compound & space group & functional & result \\
\hline
Cr(NH3)3Br3 & P-1 & r2SCAN+U+rVV10 & hole mass (at 4° from [01−1]) 2.2 m_e; hole mass (at 20° from [1−1−1]) 4.6 m_e; hole mass (at 27° from [110]) 27 m_e \\
ordered RbI0.5Br0.5 & R-3m & r2SCAN+rVV10 & hole mass (in the ab plane) 2.6 m_e; hole mass (along c) 19 m_e \\
CsLiPuBr6 & P-31c & r2SCAN+rVV10 & hole mass (in the ab plane) 2.6 m_e \\
BiCo4O8 & C2/m & r2SCAN+U & hole mass (at 19° from the normal to the ab plane) 0.57 m_e; hole mass (along b) 1.4 m_e; hole mass (at 19° from a) 1.8 m_e \\
CsYO2 & P6_3/mmc & r2SCAN & hole mass (in the ab plane) 3.4 m_e; hole mass (along c) 0.99 m_e \\
C15H13FN2O & C2 & r2SCAN+rVV10 & hole mass (along b) 1.4 m_e \\
RbTiSnCl6 & C2 & r2SCAN+U+rVV10 & hole mass (along b) 3.6 m_e; hole mass (normal to the bc plane) 9.4 m_e \\
CsAcNb2O7 & P4/mmm & r2SCAN & hole mass (in the ab plane) 1.7 m_e \\
Cu2MgSnTe4 & I-42m & r2SCAN+rVV10 & hole mass (in the ab plane) 0.54 m_e; hole mass (along c) 0.60 m_e \\
rruffite (Ca2Cu(AsO4)2·2H2O) & - & r2SCAN & hole mass (at 3° from c) 6.3 m_e \\
RbEuCr2O8 & C2/m & r2SCAN & hole mass (along a) 4.8 m_e; hole mass (along b) 16 m_e \\
PaOSeCl & R3m & r2SCAN+rVV10 & hole mass (in the ab plane) 1.6 m_e; hole mass (along c) 4.7 m_e \\